Simulation summary

According to PBE, tetragonal Pt₄Ni₂FeMn in I4/mmm, no. 139 has a computed band gap of 0.0 eV.